First-principles data

formula & functional & calculated density [g/cm3] & cohesive energy (E_coh) [eV/atom] & DOS at E_F [per eV per atom] & lab value \\
\hline
C15 HfMo2 & r²SCAN & 11.47 & 6.06 & 0.472 & HfMo2 (phase not stated): density = 11.5 g/cm³ (approximate) \\